## Ba₂FeNbO₆ (P4/mmm), under biaxial strain of -3% in the (001) plane
PBE results
net magnetization: 0.38 μ_B/atom

## FeBr₂, two-dimensional (2D) nanosheet
PBEsol results
net magnetization: 1.33 μ_B/atom

## EuSn₃ (Pm3̄m)
r²SCAN results
remark: not the ground state
net magnetization: 1.72 μ_B/atom

## Ru₂CoNi (P2/m), fixed Fe₂CoNi cell
r²SCAN results
net magnetization: 0.42 μ_B/atom

## FeCo₅ (P2/m), sheared by +2.4% between the [010] and [001] axes
PBEsol results
net magnetization: 1.74 μ_B/atom

## Ba3IrMn2O9 (R3m)
rSCAN results
net magnetization: 0.07 μ_B/atom

## Ti₄CoSb₂ (I4/mcm)
PBE results
net magnetization: 0.00 μ_B/atom

## Ca₂MgCr₂O₇ (Cmc2₁)
PBE+U results
net magnetization: 0.33 μ_B/atom

## LiCo2Al3O8 (R3m)
PBE+U results
net magnetization: 0.14 μ_B/atom

## Pb₂TiTaO₆ (P4/mmm), +1% uniaxial strain parallel to [100]
PBEsol results
remark: doubtful
net magnetization: 0.06 μ_B/atom

## Mn2GaAl2Ge (P4mm), -1.6% biaxial strain in the (001) plane
LDA results
net magnetization: 0.67 μ_B/atom

## K₂ZnMnF₇ (Imma)
PBE+U results
net magnetization: 0.36 μ_B/atom

## Ba4Mn3F14 (P-62m)
r²SCAN results
net magnetization: 0.24 μ_B/atom

## MnTe₂ (Pa3̄)
HSE03 results
remark: doubtful: the k-mesh, or the interpolation on it, may be too coarse
net magnetization: 0.34 μ_B/atom

## LiMnF3 (Pccn)
PBE+U results
net magnetization: 1.00 μ_B/atom

## CdMnSSe (R3m)
r²SCAN results
remark: not the ground state
net magnetization: 1.25 μ_B/atom